Calculated properties

At the r²SCAN level, TaRu4Al4 in Cmmm shows a formation enthalpy of -0.79 eV per atom.
According to r2SCAN+rVV10, Ba7LaCoFe3S16 in Pm has a formation enthalpy of -1.65 eV per atom.
According to r2SCAN+U, Ca6CoCr5O24 in I-4m2 has a formation enthalpy of -2.26 eV per atom.
At the r²SCAN level, Mn3Al4Si3 in Im-3m, cubic shows a formation enthalpy of 0.10 eV per atom.
At the r²SCAN level, Lu3Co2Si3 in Cmcm shows a formation enthalpy of -0.75 eV per atom.
At the r²SCAN level, Ba2Au3Zn in P6/mmm, hexagonal shows a formation enthalpy of -0.71 eV per atom.
At the r²SCAN level, CsCuAl2Hf4N8 in P-3m1, trigonal shows a formation enthalpy of -1.45 eV per atom.
According to r2SCAN+rVV10, CuAsSe2 in Cmc21, orthorhombic has a formation enthalpy of -0.13 eV per atom. Experimentally, CuAsSe2 (phase not stated) has a formation enthalpy of -73.8 kJ/mol (298 K, EMF).
At the r²SCAN level, SrLa2Ni9In6 in P6/mmm, hexagonal shows a formation enthalpy of -0.28 eV per atom.
At the r²SCAN level, Zr15Ni16Sn16Sb in I-43m, cubic shows a formation enthalpy of -0.69 eV per atom.
According to r²SCAN, IrPd3Sb4 in P-3m1 has a formation enthalpy of -0.38 eV per atom.
At the r²SCAN level, MgAuGa in Pnma, orthorhombic shows a formation enthalpy of -0.44 eV per atom.
According to HSE06, BaGeSiO5 in P212121, orthorhombic has a formation enthalpy of -2.58 eV per atom.
At the r2SCAN+rVV10 level, GaSCl in R3m shows a formation enthalpy of -1.09 eV per atom.
According to r2SCAN+rVV10, Rb11Cu4Nb5Te20 in P1, triclinic has a formation enthalpy of -0.79 eV per atom.
At the r2SCAN+U level, Ag2Ru2O7 in Fd-3m, cubic shows a formation enthalpy of -0.64 eV per atom.